Computed values

1. Hf2Zn2Ga (space group Cmmm): DFT (r2SCAN) reflectance (450 nm) 48 %, reflectance (550 nm) 50 %, reflectance (633 nm) 52 %, reflectance (650 nm) 52 %
2. FeB-type zirconium monogermanide: DFT (r2SCAN) reflectance (450 nm) 45 %, reflectance (550 nm) 47 %, reflectance (633 nm) 50 %, reflectance (650 nm) 51 %
3. Y6Sn2BiTe3 (space group C2/m): r2SCAN+rVV10 reflectance (450 nm) 36 %, reflectance (550 nm) 37 %, reflectance (633 nm) 38 %, reflectance (650 nm) 39 %
4. Ag5F2 (space group C2/m): DFT (r2SCAN) reflectance (450 nm) 33 %, reflectance (550 nm) 39 %, reflectance (633 nm) 49 %, reflectance (650 nm) 51 %
5. MgAu2Al2 (space group Pmmn): DFT (r2SCAN) reflectance (450 nm) 55 %, reflectance (550 nm) 60 %, reflectance (633 nm) 61 %, reflectance (650 nm) 61 %
6. BaMgIn2Ge (space group Imm2): DFT (r2SCAN) reflectance (450 nm) 54 %, reflectance (550 nm) 55 %, reflectance (633 nm) 51 %, reflectance (650 nm) 52 %
7. hexagonal ScRuSi: DFT (r2SCAN) reflectance (450 nm) 49 %, reflectance (550 nm) 48 %, reflectance (633 nm) 57 %, reflectance (650 nm) 58 %
8. BaRuSn4 (space group I4/mcm): DFT (r2SCAN) reflectance (450 nm) 44 %, reflectance (550 nm) 36 %, reflectance (633 nm) 36 %, reflectance (650 nm) 36 %
9. ThZnGe2 (space group I4/mmm): DFT (r2SCAN) reflectance (450 nm) 57 %, reflectance (550 nm) 52 %, reflectance (633 nm) 48 %, reflectance (650 nm) 48 %
10. Ta6RhIr5 (space group Immm): DFT (r2SCAN) reflectance (450 nm) 56 %, reflectance (550 nm) 50 %, reflectance (633 nm) 43 %, reflectance (650 nm) 42 %
11. TbNiAl (space group P-62m): DFT (r2SCAN) reflectance (450 nm) 54 %, reflectance (550 nm) 55 %, reflectance (633 nm) 52 %, reflectance (650 nm) 52 %
12. SrPtGe (space group P-6m2): DFT (r2SCAN) reflectance (450 nm) 59 %, reflectance (550 nm) 62 %, reflectance (633 nm) 58 %, reflectance (650 nm) 57 %
13. MgRh3C (space group Pm-3m): DFT (r2SCAN) reflectance (450 nm) 53 %, reflectance (550 nm) 63 %, reflectance (633 nm) 59 %, reflectance (650 nm) 58 %
14. Au2Zn2In (space group I4/mmm): DFT (r2SCAN) reflectance (450 nm) 76 %, reflectance (550 nm) 78 %, reflectance (633 nm) 76 %, reflectance (650 nm) 75 %
15. W3CrB2 (space group Fmm2): DFT (r2SCAN) reflectance (450 nm) 52 %, reflectance (550 nm) 53 %, reflectance (633 nm) 55 %, reflectance (650 nm) 55 %
16. ordered LaTe0.75S0.25 (space group R-3m): r2SCAN+rVV10 reflectance (450 nm) 15 %, reflectance (550 nm) 19 %, reflectance (633 nm) 23 %, reflectance (650 nm) 26 %
17. ZrPd5In4 (space group P4/mmm): DFT (r2SCAN) reflectance (450 nm) 43 %, reflectance (550 nm) 50 %, reflectance (633 nm) 60 %, reflectance (650 nm) 61 %
18. Y2AuAs (space group Cmcm): DFT (r2SCAN) reflectance (450 nm) 40 %, reflectance (550 nm) 40 %, reflectance (633 nm) 35 %, reflectance (650 nm) 35 %
19. SmZn3 (space group Pnma): DFT (r2SCAN) reflectance (450 nm) 54 %, reflectance (550 nm) 54 %, reflectance (633 nm) 55 %, reflectance (650 nm) 55 %
20. Y4PtTeS2 (space group P2/m): DFT (r2SCAN) reflectance (450 nm) 27 %, reflectance (550 nm) 26 %, reflectance (633 nm) 32 %, reflectance (650 nm) 33 %
21. Pt9In2Sb (space group P4/mmm): DFT (r2SCAN) reflectance (450 nm) 59 %, reflectance (550 nm) 65 %, reflectance (633 nm) 64 %, reflectance (650 nm) 64 %
22. Fe3Co (space group P4/nmm): DFT (r2SCAN) reflectance (450 nm) 51 %, reflectance (550 nm) 52 %, reflectance (633 nm) 54 %, reflectance (650 nm) 55 %
23. BaSrMg2Sn2 (space group P-3m1): DFT (r2SCAN) reflectance (450 nm) 45 %, reflectance (550 nm) 56 %, reflectance (633 nm) 51 %, reflectance (650 nm) 51 %
24. Nb14S5 (space group Pnma): DFT (r2SCAN) reflectance (450 nm) 55 %, reflectance (550 nm) 57 %, reflectance (633 nm) 60 %, reflectance (650 nm) 60 %
25. Ag8Zn4In (space group C2/m): DFT (r2SCAN) reflectance (450 nm) 72 %, reflectance (550 nm) 75 %, reflectance (633 nm) 77 %, reflectance (650 nm) 77 %
26. Rb3Mn4F12 (space group Im-3m): r2SCAN+U reflectance (450 nm) 2 %, reflectance (550 nm) 1 %, reflectance (633 nm) 0.0 %, reflectance (650 nm) 0.0 %
27. BaNiAgP (space group P4/nmm): DFT (r2SCAN) reflectance (450 nm) 42 %, reflectance (550 nm) 45 %, reflectance (633 nm) 44 %, reflectance (650 nm) 46 %
28. Ca5Pd2Pt (space group I4/mcm): DFT (r2SCAN) reflectance (450 nm) 44 %, reflectance (550 nm) 52 %, reflectance (633 nm) 60 %, reflectance (650 nm) 59 %
29. MnRhCu2 (space group P4/mmm): DFT (r2SCAN) reflectance (450 nm) 62 %, reflectance (550 nm) 61 %, reflectance (633 nm) 62 %, reflectance (650 nm) 62 %
30. HfZrO (space group P21/c): DFT (r2SCAN) reflectance (450 nm) 47 %, reflectance (550 nm) 46 %, reflectance (633 nm) 46 %, reflectance (650 nm) 47 %
31. Ti4Nb4Ir (space group I4/mmm): DFT (r2SCAN) reflectance (450 nm) 55 %, reflectance (550 nm) 59 %, reflectance (633 nm) 63 %, reflectance (650 nm) 63 %
32. V5Cr4Fe (space group P4/mmm): DFT (r2SCAN) reflectance (450 nm) 58 %, reflectance (550 nm) 54 %, reflectance (633 nm) 51 %, reflectance (650 nm) 51 %